First-principles data

| Formula | Space group | Case | Theory | Remark | Diffusion barrier at -2% equibiaxial strain in the (001) plane [eV] |
|---|---|---|---|---|---|
| wurtzite AlN | P63mc | S migration by the interstitial mechanism, path: the lowest for long-range travel, charge 0 | r²SCAN | a rival form or path lies close; it may have changed its form; not checked against measurements | 1.679 |
| HZO | Pc | interstitial Pd (Pd<sub>i</sub>) diffusion, an ordered alloy, path: the lowest for long-range travel along one line, charge 0 | r²SCAN | a rival form or path lies close; it may have changed its form; not checked against measurements | 1.325 |
| beta-gallium oxide | - | interstitial Cl (Cl<sub>i</sub>) diffusion, path: the lowest for long-range travel along one line, charge +1 | r²SCAN | a rival form or path lies close; it may have changed its form; not checked against measurements | 0.218 |
| monoclinic zirconia | P2<sub>1</sub>/c | diffusion of O-site Cl via O vacancies, path: the lowest for long-range travel within one plane, charge +3 | r²SCAN | a rival form or path lies close; it may have changed its form; not checked against measurements | 2.052 |
| C54 TiSi2 | Fddd | N migration by the interstitial mechanism, path: the lowest for long-range travel along one line | PBEsol | a rival form or path lies close; it may have changed its form; not checked against measurements | 0.849 |
| zirconium silicate | I4<sub>1</sub>/amd | interstitial P (P<sub>i</sub>) diffusion, path: the lowest for long-range travel along one line, charge -1 | r²SCAN | a rival form or path lies close; it may have changed its form; not checked against measurements | 0.684 |